First-principles data

crystal & symmetry & theory & electronic permittivity by r2SCAN \\
\hline
BaV2O6 & C222 & DFT-r2SCAN & 3.60 \\
MgIn2S4 & Imma & DFT-r2SCAN & 6.18 \\
PbZrO4 & P2/c & DFT-r2SCAN & 5.41 \\
In2TeSe & P-6m2, hexagonal & DFT-r2SCAN & 8.44 \\
Sn3TiO8 & Immm, orthorhombic & DFT-r2SCAN & 4.66 \\
orthorhombic SiAs2 & Pbam & DFT-r2SCAN & 10.25 \\
Na6OTe2 & Fm-3m, cubic & DFT-r2SCAN & 4.77 \\
zircon-type ScAsO4 & - & DFT-r2SCAN & 3.84 \\